First-principles data

When tetragonal Ta<sub>4</sub>Hf<sub>4</sub>Se<sub>3</sub>S [I4mm, #107] is calculated with r2SCAN+D3(BJ), the average volume per atom is 19.2 Å³/atom.

When Al6CoNi2PtRu2 [I4mm] is calculated with r²SCAN, the density of states within about 0.4 eV of the Fermi energy is 0.308 states/eV per atom, the spin polarisation of the electronic states near the Fermi level is 11.78 %, the frequency of the highest optical mode at Γ in the computed cell is 385.4 cm^-1, the largest local spin magnetic moment μ<sub>spin</sub> is 1.174 μ_B and the mixing enthalpy with respect to P4mm RuPtNiAl<sub>3</sub> and P4mm RuCoNiAl<sub>3</sub> is -16.81 meV atom⁻¹.

We ran r2SCAN+rVV10 on MgMoSe4 [C2/c] (remark: without LO-TO splitting) and found that its ω<sub>max</sub>(Γ) is 333 cm^-1.

We ran rVV10 on rhombohedral BiAsSe<sub>3</sub> [R3m, #160] (under an applied pressure of 1 GPa) and found that its calculated bandgap energy is 0.23 eV.

We ran r²SCAN on monoclinic BaHBrCl [Pm, #6] and found that its average high-frequency dielectric constant is 2.989 and its directionally averaged long-wavelength refractive index is 1.729.

We ran PBEsol on KCa2InBr6 [R3] (remark: without LO-TO splitting) and found that its ω<sub>max</sub>(Γ) is 199 cm^-1.

We ran LDA on tetragonal ZnNiRhHf [I-4m2, #119] and found that its density of states within about 0.2 eV of the Fermi energy is 0.341 states/eV per atom and its average band velocity magnitude at E<sub>F</sub> is 5.775 10⁵ m/s.

When trigonal ScLi<sub>2</sub>RbP<sub>2</sub> [P-3m1, #164] is calculated with rSCAN, the calculated smallest valence-to-conduction band gap at the same k-point is 1.254 eV.

When monoclinic ethenetetracarbonitrile (C<sub>6</sub>N<sub>4</sub>) [P2<sub>1</sub>/c, #14] (under an applied pressure of 0.5 GPa) is calculated with r2SCAN+D3(BJ), the wavenumber of the lowest-lying optical phonon at the Brillouin zone centre (negative if imaginary) is 45.99 cm^-1.

We ran HSE06 on tetragonal PbHf<sub>4</sub>Ge [I422, #97] and found that its E<sub>f</sub> is -0.36 eV/atom.

When LaPd2Al [Pmmn] is calculated with WC (remark: doubtful: it includes the strain energy of another functional's geometry), the E<sub>f</sub> is -0.84 eV/atom.

When triclinic vanadia (V<sub>2</sub>O<sub>5</sub>) [P-1, #2] (ε_[100] = +2%, uniaxial) is calculated with DD-r2SCANH, the calculated bandgap energy is 3.89 eV. In experiments on unstrained V2O5 (Pmmn), the band gap is 2.23 eV.